Formula  Case  Functional  Remark  Result
α-cristobalite SiO2(101) with 4.9 single silanols per nm²  etch step (*O)3Si(OH) + HF(g) + H2O(g) → (*O)3SiF + H2O(g) + H2O(g) (HF replacing OH, with H2O as the proton's relay), 1.63 nm² cell  ωB97M-V//r²SCAN+rVV10  r2SCAN+rVV10 missed its lab check on barriers; a lower path may exist  activation barrier relative to the adsorbed state 1.05 eV; transition-state energy relative to the separated reactants -0.20 eV; Ea,rev (from the adsorbed products) 1.18 eV; effective barrier including desorption, defined as the largest rise from any state to a later state 1.16 eV
2×1-reconstructed Si(001) with all other surface sites terminated by Cl  reaction Si3H8(g) → Si3H7* + H* (dissociative adsorption) at the two atoms of one dimer (bare Si and bare Si), 2.36 nm² surface cell  r²SCAN+rVV10  this method missed its lab check on barriers  energy barrier relative to the adsorbed reactants 0.25 eV; transition-state energy relative to the separated reactants -0.48 eV; Ea,rev 2.06 eV; effective activation barrier E_eff (maximum height of any state above any preceding state) 0.25 eV
Ge(100)-(2×1), with one H on each dimer atom  reaction Ge-H* + Ta(NMe2)5 → Ge-NMe2* + TaH(NMe2)4 (ligand's swap with surface hydrogen), 1.28 nm² cell  HSE06-D3(BJ)//r²SCAN+rVV10  not checked against measurements; the saddle covers only part of the step  ΔE‡ (largest minimum-to-saddle-point energy rise) 1.25 eV; transition-state energy relative to the separated reactants 0.24 eV; ΔE‡_rev, largest rise from a minimum to a saddle 0.75 eV; energetic span of the reaction path, desorption included (largest rise from any state to a later one) 1.38 eV
β-Si3N4(0001) with 6.0 NH2 and 6.0 NH per nm²  etch step (*N)2(*NH)SiH + H2O(g) → (*N)2SiH(OH)···*NH2 (H2O adding across the Si-N back bond (to *NH)), 1.50 nm² cell  rev-vdW-DF2//r²SCAN+rVV10  r2SCAN+rVV10 missed its lab check on barriers  activation barrier relative to the adsorbed reactants 1.64 eV